{"compound": "methylated amorphous SiO2 (a model of SiOCH), with 2.8 Si-CH3 and 1.4 OH per nm²", "system": "reaction O-[C6H15Si]* + Ru(EtCp)2 → O-Ru(EtCp)* + [C6H15Si]EtCp (Ru(EtCp)2 = bis(ethylcyclopentadienyl)ruthenium) at a full inhibitor layer of (tert-butyl)(dimethylamino)dimethylsilane (bound by SiMe2(tBu)(NMe2) + H* → SiC6H15* + C2H7N; 0.7 per nm²), 1.45 nm² cell, gas at 10 Pa", "method": "transition-state theory on HSE06-D3(BJ)//r2SCAN+rVV10", "remark": "not checked against measurements; a structure isn't fully relaxed; from a constrained structure, not a true saddle; one patch of a glass that a learned potential made; the slab may have a lower form; with estimated vibrations", "log10 of the rate constant of the reaction from the adsorbed state in s⁻¹ (250 °C)": -20.8}